Calculated properties

According to r2SCAN, ordered Na0.5Li0.5S (P-6m2, No. 187) has a direction-averaged hole mass mh (harmonic mean) of 0.906 mₑ.
According to PBEsol+D3(BJ), SrB2C2 (I4/mcm, No. 140) (remark: doubtful: the gap is so narrow that the bands may be inverted) has a direction-averaged hole mass mh (harmonic mean) of 0.524 mₑ.
At the r²SCAN+SOC level, Rb2AgF3 (Immm, No. 71) (remark: doubtful) shows a direction-averaged hole mass mh (harmonic mean) of 5.532 mₑ.
According to TASK, ScYN2 (Pmmn) has a direction-averaged hole mass mh (harmonic mean) of 0.374 mₑ.
According to LDA, Ca4PAsBr2 (P2/m, No. 10) has a direction-averaged hole mass mh (harmonic mean) of 0.607 mₑ.
At the r2SCAN level, MgBi2S6 (C2/m, No. 12) (remark: doubtful) shows a direction-averaged hole mass mh (harmonic mean) of 1.579 mₑ.
According to r2SCAN, CaZn4O5 (C2/m) (remark: doubtful) has a direction-averaged hole mass mh (harmonic mean) of 0.870 mₑ.
At the PBEsol level, LuInB2O6 (R-3, No. 148) shows a direction-averaged hole mass mh (harmonic mean) of 1.477 mₑ, a G_VRH of 69.10 GPa, an aggregate Young's modulus Y (VRH) of 181.3 GPa, a single-crystal elastic constant C11 of 305.2 GPa and a single-crystal elastic constant C12 of 131.4 GPa.
At the HLE16 level, Cs2KNaOI2 (Immm, No. 71) (remark: doubtful) shows a direction-averaged hole mass mh (harmonic mean) of 4.773 mₑ.
According to r2SCAN, ordered Mg0.5Cd0.25Zn0.25Te (I-4, No. 82) has a direction-averaged hole mass mh (harmonic mean) of 0.347 mₑ.
According to SOGGA, kesterite Cu2CdGeS4 (I-4) has a direction-averaged hole mass mh (harmonic mean) of 0.231 mₑ.
At the TASK level, Rb2KNaAu4Se2S2 (Imm2) shows a direction-averaged hole mass mh (harmonic mean) of 1.082 mₑ.
At the PBEsol level, Pb4CdTe5 (I4/mmm, No. 139) (remark: doubtful: the gap is so narrow that the bands may be inverted) shows a direction-averaged hole mass mh (harmonic mean) of 0.145 mₑ.
According to LDA, Rb5CuSb2 (R-3m) has a direction-averaged hole mass mh (harmonic mean) of 1.045 mₑ.
At the OFR2 level, Mg4SSeTe2 (P3m1) shows a direction-averaged hole mass mh (harmonic mean) of 0.556 mₑ.
At the PBEsol level, InPOTeSe2 (P1, No. 1) shows a direction-averaged hole mass mh (harmonic mean) of 0.834 mₑ, a G_VRH of 10.36 GPa, an aggregate Young's modulus Y (VRH) of 25.78 GPa, a Poisson's ratio (Voigt–Reuss–Hill average) of 0.244 and an isotropic aggregate VP of 2.539 km/s.
According to r²SCAN+D4, LuLiSSe (R-3m, No. 166) has a direction-averaged hole mass mh (harmonic mean) of 0.580 mₑ.
At the optB88-vdW level, Cs2SrSn2Se2S2 (C2/m) shows a direction-averaged hole mass mh (harmonic mean) of 0.858 mₑ, a G_VRH of 9.75 GPa, an aggregate Young's modulus Y (VRH) of 25.29 GPa, a highest zone-center phonon frequency of the computed cell of 257.1 cm⁻¹, a Poisson's ratio (Voigt–Reuss–Hill average) of 0.296 and an isotropic aggregate VP of 2.794 km/s.
At the r²SCAN+SOC level, ordered Cs0.5K0.5HI2 (I422, No. 97) shows a direction-averaged hole mass mh (harmonic mean) of 0.772 mₑ.
According to vdW-DF2, K2MgGeS4 (I-42m, No. 121) (remark: doubtful) has a direction-averaged hole mass mh (harmonic mean) of 1.581 mₑ.
According to PBEsol+SOC, Sn3S4Se2 (P3m1, No. 156) has a direction-averaged hole mass mh (harmonic mean) of 0.490 mₑ.
According to r²SCAN+rVV10, SnCO2Cl (C2/m, No. 12) has a direction-averaged hole mass mh (harmonic mean) of 1.018 mₑ.
At the TASK level, ZnZrO3 (R-3, No. 148) (remark: doubtful) shows a direction-averaged hole mass mh (harmonic mean) of 1.708 mₑ.
At the LDA level, ordered In0.25Ga0.25Al0.5Sb (P-42m, No. 111) shows a direction-averaged hole mass mh (harmonic mean) of 0.101 mₑ, a G_VRH of 28.66 GPa, an aggregate Young's modulus Y (VRH) of 73.00 GPa, a single-crystal elastic constant C11 of 80.71 GPa and a single-crystal elastic constant C12 of 40.63 GPa.
According to TASK, TiTeHI (R3m, No. 160) has a direction-averaged hole mass mh (harmonic mean) of 0.819 mₑ.
According to r2SCAN, CdIn2GeO6 (R-3, No. 148) has a direction-averaged hole mass mh (harmonic mean) of 1.617 mₑ.
At the LDA level, LiAuS (Cmcm) shows a direction-averaged hole mass mh (harmonic mean) of 0.512 mₑ, a G_VRH of 10.34 GPa, an aggregate Young's modulus Y (VRH) of 28.22 GPa, a Poisson's ratio (Voigt–Reuss–Hill average) of 0.365 and an isotropic aggregate VP of 2.599 km/s.
According to optB88-vdW, Cs2Cd2SSe2 (C2/m, No. 12) (remark: doubtful) has a direction-averaged hole mass mh (harmonic mean) of 0.768 mₑ.
At the r2SCAN level, Ba2GaO3Br (P4/nmm) shows a direction-averaged hole mass mh (harmonic mean) of 1.743 mₑ.
According to r²SCAN+rVV10, Pb3SnTe4 (R-3m, No. 166) (remark: doubtful) has a direction-averaged hole mass mh (harmonic mean) of 0.105 mₑ.
According to r2SCAN, SnSi5C6 (P3m1, No. 156) has a direction-averaged hole mass mh (harmonic mean) of 0.606 mₑ.
At the LDA level, Mg2Cd2SeTe3 (Amm2) shows a direction-averaged hole mass mh (harmonic mean) of 0.293 mₑ.